Simulation summary

a wurtzite Ga0.67Sc0.33N(0001) film sandwiched between Si-terminated NiSi2(111) electrodes under short-circuit conditions (8 cation planes thick, ordered alloy with zigzag chains of the rarer cation, fluorite-type NiSi2 strained to fit the film, abrupt single-domain model, planes counted from the interface that the polarization points away from) was studied in r2SCAN+rVV10 (remark: not checked against measurements), where its cation–anion polar displacement along the film normal in cation plane 1 equals 0.54 angstrom, its cation–anion polar displacement along the film normal in cation plane 2 equals 0.57 angstrom, its cation–anion polar displacement along the film normal in cation plane 3 equals 0.58 angstrom, its cation–anion polar displacement along the film normal in cation plane 4 equals 0.58 angstrom, its cation–anion polar displacement along the film normal in cation plane 5 equals 0.58 angstrom and its cation–anion polar displacement along the film normal in cation plane 6 equals 0.58 angstrom.
Within r2SCAN+rVV10, a shorted capacitor of wurtzite Al0.67Sc0.33N (0001) between Pt(111) electrodes (8 cation planes thick, ordered alloy with zigzag chains of the rarer cation, fcc Pt strained to fit the film, abrupt single-domain model, polarized from bottom to top, with one added H atom in the layer of cation plane 7 from the bottom, one per 55 Å², neutral cell, planes counted from the interface that the polarization points away from) (remark: not checked against measurements) is found to have a cation–anion polar displacement along the film normal in cation plane 1 of 0.42 angstrom, a cation–anion polar displacement along the film normal in cation plane 2 of 0.49 angstrom, a cation–anion polar displacement along the film normal in cation plane 3 of 0.49 angstrom, a cation–anion polar displacement along the film normal in cation plane 4 of 0.49 angstrom, a cation–anion polar displacement along the film normal in cation plane 5 of 0.49 angstrom and a cation–anion polar displacement along the film normal in cation plane 6 of 0.48 angstrom.